formula  symmetry  system  theory  remark  result
amorphous indium gallium zinc oxide with an atomic ratio of In:Ga:Zn = 1:4:1  -  O atom (bonded to 2 In and 2 Ga at 1.91 to 2.31 Å), no defects, quench #4  HSE06 on r²SCAN geometries  such values missed their lab check; a learned potential made the glass  quadrupole coupling C_Q of ¹⁷O -2.27 MHz
HfZrO4  Pc  Ta on Hf's site, net spin 1 μB at charge 0 and 2 μB at charge -1  HSE06 + one-dimensional multiphonon theory  such values missed their lab check badly, and real capture can be far faster  direct multiphonon capture cross-section at 300 K (electron capture at charge 0) 4.4e-15 cm²; direct multiphonon capture cross-section at 150 K (electron capture at charge 0) 6.5e-15 cm²; direct multiphonon capture cross-section at 450 K (electron capture at charge 0) 3.3e-15 cm²; direct multiphonon capture coefficient at 300 K (electron capture at charge 0) 3.8e-08 cm³/s; activation energy of the capture cross-section near 300 K (electron capture at charge 0) -0.02 eV
near-interface oxygen interstitial in SiO2/4H-SiC(1-100)  -  within amorphous SiO2, 0.1 Å off interface 2, attached to 3 Si in charge state q = +2, to 2 Si in charge state q = -2  TASK  one site in one model; includes a wider rearrangement of the stack; the defect moves or rebonds away from this site; its depth differs with its charge; the same calculation in HSE06 missed its lab check  effective correlation energy U (charge +1) 0.82 eV
gas-phase ligand exchange between MoOCl3 and Zn(C2H5)2 to form MoO(C2H5)Cl2 and Zn(C2H5)Cl  -  -  PBE0-D3(BJ)//ωB97X-D3(BJ)  not checked against measurements; a lower saddle may exist  activation enthalpy at 298 K (from separated reactants, doublet path) -18.5 kJ/mol
thermal ALD of NiAl on Al-terminated NiAl(100) using Ni(iPr-dad)2 followed by Al(CH3)3  -  doses: 10 Pa for 2 s then 100 Pa for 10 s, with 5 s purges, iPr-dad: 1,4-diisopropyl-1,4-diazabutadiene  a mean-field microkinetic model on rev-vdW-DF2 (worse than guessing on published processes)  this model missed its lab check; the model has no sink for the precursor's carbon, so any that stays limits growth; no growth of NiAl, with solid C favoured; that may be false, as this functional puts deposition too far uphill  net Al growth per cycle (100 °C) 0.00 atoms/nm²; net Ni growth per cycle (100 °C) 0.00 atoms/nm²
SiHCl3* → SiCl3* + H* on Si-terminated RhSi(011) (MnP type, b < a < c) with 10.1 F nm⁻² preadsorbed  -  cell cross-section 1.58 nm^2  harmonic transition-state theory on RPBE//rev-vdW-DF2  the surface itself rearranges; the layer rearranges into a lower form than its reference; the layer has a lower arrangement that the search missed; counts from the reactant's rearranged layer; the top may be too high, as its layer is in a higher form than the reactant's; may include a further rebuilding of the surface; may be too fast, as any rise to the separated fragments isn't counted; the reactant is unbound in this method, so this means little  log10 of the forward rate constant in s⁻¹ (200 °C) 0.1; log10 of the forward rate constant in s⁻¹ (300 °C) 2.1; log10 of the forward rate constant in s⁻¹ (400 °C) 3.6
ferroelectric lithium tantalate  -  substitutional Rh on the Li site  DD-RSH-CAM  less sure for a partly filled d or f shell; an unsure finite-size correction  transition level above valence band (+5/+3) 1.44 eV; transition level below conduction band (+5/+3) 5.10 eV
Al vacancy near the interface of SiO2 on the polar faces of Al0.25Ga0.75N  -  0.6 Å into the Al0.25Ga0.75N from interface 1, the metal face, (0001), of Al0.25Ga0.75N against SiO2, at a site bonded to 3 N + 1 O  HSE06 hybrid DFT  one site in one model; this method missed its lab check  vertical level above valence band of Al0.25Ga0.75N (charge -1 to -2) 2.82 eV; relaxation energy after the vertical transition (charge -1 to -2) 0.79 eV; vertical level above valence band of Al0.25Ga0.75N (charge -2 to -1) 1.33 eV; relaxation energy after the vertical transition (charge -2 to -1) 0.69 eV; mass-weighted displacement ΔQ between the charge states (-1/-2) 3.6 amu^½ Å